| compound | system | theory | remark | Al 2p binding energy shift relative to the average inside the defect-free amorphous Al2O3 [eV] |
|---|---|---|---|---|
| amorphous Al2O3/monolayer WSe2 stack | Al atom (bonded to 4 O at 1.68 to 1.84 Å; 1.7 Å from the defect's centre; 2.4 Å into the amorphous Al2O3 from the interface) at an O dangling bond (backed by two Al) (charge -1; 1.5 Å into the amorphous Al2O3 from the interface) in a stack | r2SCAN ΔSCF on HSE06+D3(BJ) geometries | atoms' shifts narrowly missed their lab check; one small model of the interface; the frozen core made Al's shifts 12% off in test molecules | -0.81 |